Simulation summary

1. NiNb(110) slab [P4/mmm], film 9.6 angstroms in thickness: optB88-vdW computed band-gap energy 0.0 eV
2. ordered Mg0.25Cd0.25Zn0.5Te(11-20) slab [P3m1], film 11.0 angstroms in thickness: HISS electron affinity 3.2 eV
3. Fr3Sb [I4/mmm]: HSE06 hybrid DFT average volume per atom 53 Å³/atom
4. reidite (zirconium silicate) [I41/a]: HSE06 hybrid DFT computed largest gap near EF 6.002 eV, computed HOMO-LUMO energy gap ΔEHL 6.002 eV; vs measured: ZrSiO4 (amorphous): band gap 6.0 eV